| crystal | symmetry | method | result |
|---|---|---|---|
| Al9Ba5 | R-3m | r²SCAN | elastic stiffness constant C11 82.2 GPa; elastic stiffness constant C12 16.8 GPa; elastic stiffness constant C13 18.7 GPa; elastic stiffness constant C33 78.6 GPa; elastic stiffness constant C44 28.7 GPa; elastic stiffness constant C14 6.5 GPa |
| Ta2Tc | I4/mmm | r²SCAN | nearest-neighbour bond length d(Ta–Tc) 2.74 angstrom |
| BKSe4 | C2/c | r²SCAN+rVV10 shifted to the HSE06 gap | zero-frequency electronic refractive index 2.29; ion-clamped dielectric constant 5.26; 589 nm refractive index 2.52; Δn (long-wavelength limit) 0.515; double refraction for 589 nm light 0.716; direct absorption edge (α = 1 μm⁻¹) 2.20 eV |
| AcCuO6Os | P1 | r²SCAN | atomic volume 13.8 Å3/atom |